Computed values

Ba2SeO5 [No. 107], electrons; r2SCAN + SOC; Seebeck coefficient at 600 K (doping 1e+18 per cm³): -534 μV/K; Seebeck coefficient at 600 K (doping 1e+19 per cm³): -337 μV/K; Seebeck coefficient at 600 K (doping 1e+20 per cm³): -156 μV/K; Seebeck coefficient at 600 K (doping 1e+21 per cm³): -47 μV/K
La3MoO7 [No. 19]; r2SCAN+U and HSE06; largest longitudinal e: 0.02 C/m²; largest longitudinal d: 0.3 pC/N; largest shear d: 3.5 pC/N; size of hydrostatic d: 0.0 pC/N; largest longitudinal g: 1.1 mV m/N; largest thickness coupling k2: 0.0 %
arsenopyrite-type RhP2 [P21/c]; r2SCAN + SOC (remark: The undoped crystal's own electrons and holes change the coefficient by 10 μV/K or more up to 10¹⁹ per cm³ at 600 K and up to 10¹⁹ at 900 K, and the second set's often at heavier doping and lower temperature too. Those values hang on the gap, and on giving electrons and holes the same relaxation time. r2SCAN usually makes a gap too narrow. HSE06 gives these bands a gap of 0.81 eV); undoped Seebeck coefficient (third, 300 K): 554 μV/K; undoped Seebeck coefficient (third, 600 K): 334 μV/K; undoped Seebeck coefficient (third, 900 K): 235 μV/K
LaSiTe3 [No. 14]; r2SCAN+rVV10 and r2SCAN; mean longitudinal polar phonon: 17 meV
Ca5Sb3 [P63/mcm]; r2SCAN+rVV10; mean phonon frequency (Ca): 153 cm-1; mean phonon frequency (Sb): 100 cm-1
AgAlSiO4 [No. 82]; DFT-r2SCAN; highest polar longitudinal frequency: 1069 cm-1
CdIn2GeAs4 [No. 121]; r2SCAN+rVV10 (remark: may be too low, without LO-TO splitting); highest phonon frequency: 266 cm-1
Ag2TeSe2S [Cc], holes; r2SCAN + SOC (remark: The undoped crystal's own electrons and holes change the coefficient by 10 μV/K or more up to 10¹⁸ per cm³ at 600 K and up to 10¹⁹ at 900 K, and the second set's often at heavier doping and lower temperature too. Those values hang on the gap, and on giving electrons and holes the same relaxation time. r2SCAN usually makes a gap too narrow. HSE06 gives these bands a gap of 1.24 eV); Seebeck coefficient at 300 K (doping 1e+18 per cm³): 515 μV/K; Seebeck coefficient at 300 K (doping 1e+19 per cm³): 325 μV/K; Seebeck coefficient at 300 K (doping 1e+20 per cm³): 167 μV/K; Seebeck coefficient at 300 K (doping 1e+21 per cm³): 53 μV/K